Simulation summary

* a single Mo adatom on two layers of pseudomorphic Pd on W(110): RPBE (remark: not checked against measurements; the adatom is metastable, as it's lower once it enters or rearranges the surface; it may sink or react before it hops; the added element's arrangement is assumed) Ea (exchange mechanism, adatom with surface atom) 0.335 eV
* lone Al adatom on an Bi-doped Al(111) surface (1/4 of top-layer sites substituted): r2SCAN+rVV10 (remark: not checked against measurements; a lower route may have been missed; the adatom is metastable, as it's lower once it enters or rearranges the surface; it may sink or react before it hops; the added element's arrangement is assumed) Ea (exchange mechanism, adatom with surface atom) 0.276 eV
* a single Co adatom on one layer of pseudomorphic Ru on Ta(110): r2SCAN+rVV10 (remark: not checked against measurements; it's partly embedded in the top layer; functionals disagree on its spin; the slab's magnetism may be an artefact; the clean slab's structure differs between functionals; the added element's arrangement is assumed) Ea (exchange mechanism, adatom with surface atom) 0.582 eV
* single adatom of Co on Cu(111) with one quarter of its top-layer sites taken by Sb: r2SCAN+rVV10 (remark: not checked against measurements; a lower route may have been missed; the added element's arrangement is assumed) Ea (exchange mechanism, adatom with surface atom) 0.777 eV